Computed values

1. Hf2MoN3 in P-3m1: PBE density of states N(E) averaged over approximately E_F ± 0.2 eV 0.454 states/eV per atom
2. PbSe2Ta in P-6m2, -3% uniaxial deformation along [11-20], cell otherwise fixed: LDA density of states N(E) averaged over approximately E_F ± 0.2 eV 0.369 states/eV per atom, mean Fermi speed 4.991 10⁵ m/s, uniaxial tensile stress (negative in compression) -4.863 GPa
3. AgIr in P-6m2: PBE density of states N(E) averaged over approximately E_F ± 0.2 eV 1.187 states/eV per atom
4. VW2S5Se, sheet: PBE density of states N(E) averaged over approximately E_F ± 0.2 eV 0.356 states/eV per atom, degree of spin polarisation around E_F 4.40 %, largest atomic spin magnetic moment 0.425 μ_B
5. AsGaInN in P3m1: PBEsol density of states N(E) averaged over approximately E_F ± 0.2 eV 0.110 states/eV per atom
6. Zr6FeTe2 in P-62m: PBEsol density of states N(E) averaged over approximately E_F ± 0.2 eV 0.827 states/eV per atom
7. Ag2PbTiO4 in P-3m1, at 4 GPa: r2SCAN density of states N(E) averaged over approximately E_F ± 0.2 eV 0.346 states/eV per atom, degree of spin polarisation around E_F 28.37 %, largest atomic spin magnetic moment 0.561 μ_B
8. S4SnZr in P-4m2: SCAN (remark: doubtful) density of states N(E) averaged over approximately E_F ± 0.2 eV 0.069 states/eV per atom